Calculated properties

Q: What does PET-OMat-S (machine-learned potential) give for InGaPSb [P3m1]?
A: The formation enthalpy is -0.19 eV/atom.

Task: estimate the PBEsol result for Ru₃AuAlB₇ [Pm].
Answer: formation enthalpy -0.04 eV/atom

Task: estimate the PBEsol result for MgSnZn₂O₄ [P3m1].
Answer: formation enthalpy -1.62 eV/atom

Q: What does MACE-MPA-0 (machine-learned potential) give for Ti₄Co₇Si₆ [Im3̄m]?
A: The formation enthalpy is -0.73 eV/atom.

Task: estimate the PBE+D3(BJ) result for ordered Al₀.₅In₀.₅ [Fd3̄m] (remark: doubtful: it includes the strain energy of another functional's geometry).
Answer: formation enthalpy 0.21 eV/atom

Task: estimate the PBE result for Cd₂SO [P4/mmm] (remark: doubtful: it includes the strain energy of another functional's geometry).
Answer: formation enthalpy -0.58 eV/atom

Task: estimate the PET-OMat-S (machine-learned potential) result for ordered Ga₀.₈Al₀.₂Sb [I4̄].
Answer: formation enthalpy -0.14 eV/atom

Task: estimate the PBE+rVV10L result for La₂ScTi [Pmm2] (remark: doubtful: it includes the strain energy of another functional's geometry).
Answer: formation enthalpy 0.33 eV/atom

Task: estimate the PBEsol result for HfTi2TaSi8 [Pm].
Answer: formation enthalpy -0.58 eV/atom

Task: estimate the SevenNet-0 (machine-learned potential) result for La₂ScLuO₆ [Pm].
Answer: formation enthalpy -3.49 eV/atom

Q: What does r2SCAN give for PbOS [P4/nmm] (remark: doubtful: it includes the strain energy of another functional's geometry)?
A: The formation enthalpy is -0.35 eV/atom.

Task: estimate the SevenNet-l3i5+D3(BJ) (machine-learned potential) result for Zr₂GeO₆ [P3̄m1].
Answer: formation enthalpy -2.59 eV/atom

Task: estimate the PBEsol result for ordered W₀.₂₅Mo₀.₇₅O₂ [R3̄].
Answer: formation enthalpy -1.75 eV/atom

Task: estimate the PBE result for NiCuSnBi [Pmm2].
Answer: formation enthalpy -0.04 eV/atom

Task: estimate the r2SCAN result for GeBi2Sb2S7 [P3m1] (remark: doubtful: it includes the strain energy of another functional's geometry).
Answer: formation enthalpy -0.30 eV/atom

Task: estimate the LDA result for Na₂TaNbO₆ [R3] (remark: doubtful: it includes the strain energy of another functional's geometry).
Answer: formation enthalpy -2.89 eV/atom

Task: estimate the r2SCAN result for Ag₃Ga₄ [I4/mmm].
Answer: formation enthalpy 0.07 eV/atom

Task: estimate the PBE result for Sm2Fe4Co13 [R3m].
Answer: formation enthalpy -0.08 eV/atom

Q: What does PBEsol give for Sn₂WReS₈ [Pmm2] (remark: doubtful: the cells may differ in a second way, such as a distortion that only some of them made, so their differences needn't come from the stated change)?
A: The formation enthalpy is -0.31 eV/atom.

Task: estimate the PBE+D3 result for AlCu [R3̄m] (remark: doubtful: it includes the strain energy of another functional's geometry).
Answer: formation enthalpy -0.16 eV/atom
Experimentally, AlCu (C2/m) has a formation enthalpy of -9.8 kcal/mol (298 K).

Task: estimate the PBEsol result for HfTiN2 [P-3m1].
Answer: formation enthalpy -1.56 eV/atom

Q: What does PET-MAD-S 1.6 (machine-learned potential) give for KLi₃H₈N₄ [I4̄]?
A: The formation enthalpy is -0.51 eV/atom.

Task: estimate the PBEsol result for MoCoSi₄ [P4/mmm] (remark: doubtful: it includes the strain energy of another functional's geometry).
Answer: formation enthalpy -0.36 eV/atom

Q: What does PBEsol give for Sc2In2As3N [I4/mmm]?
A: The formation enthalpy is -0.55 eV/atom.